Simulation summary

Formula; Space group; System; Functional; Remark; Result; measured
TlMnSbI6; P312; neutral Li interstitial, 27-atom cell; HSE06+SOC; doubtful: the moment doesn't fit the electron count, so bands are partly filled on this k-mesh; "calculated maximum gap around the Fermi energy 2.000 eV; total spin magnetic moment of the cell 15.74 Bohr magnetons; highest spin magnetic moment among all atomic sites 4.542 Bohr magnetons; max. abs. orbital moment on a single atom 0.014 Bohr magnetons"; -
ordered Cd0.4Zn0.6S0.2Se0.8; C2, no. 5; Li_Zn center (next to 1 S and 3 Se), 1 in 9; HSE06; doubtful: the k-mesh, or the interpolation on it, may be too coarse; calculated maximum gap around the Fermi energy 2.188 eV; -
LiCd2GaSe4; I-4, no. 82; Zn_Li center, 1 in 4; HSE06; -; "calculated maximum gap around the Fermi energy 1.931 eV; calculated energy of the lowest unoccupied state relative to the highest occupied state 0.000 eV"; -
beta-TaNO; P21/c, no. 14; P_N center, 12.5% P; DD-RSH-CAM; -; "calculated maximum gap around the Fermi energy 2.388 eV; calculated energy of the lowest unoccupied state relative to the highest occupied state 2.388 eV"; undoped TaNO (P21/c): band gap 2.5 eV (approximate value)
ordered Ga0.875Al0.125As0.25Sb0.75; Cm, no. 8; neutral O_i center, 32-atom cell; HSE06; -; "calculated maximum gap around the Fermi energy 0.895 eV; calculated energy of the lowest unoccupied state relative to the highest occupied state 0.895 eV"; -
Sc6ReO12; R-3; -; r2SCAN50; doubtful; calculated maximum gap around the Fermi energy 5.070 eV; -
Al5As2Sb3; Cm; Sn substituting for Sb (site 2 of 2), 1 in 9; PBEsol; doubtful; calculated maximum gap around the Fermi energy 0.372 eV; -
ScInW2O8; P-3m1; Mo substituting for W, 16.7% Mo; CAM-B3LYP+SOC; -; "calculated maximum gap around the Fermi energy 7.852 eV; calculated energy of the lowest unoccupied state relative to the highest occupied state 7.852 eV"; -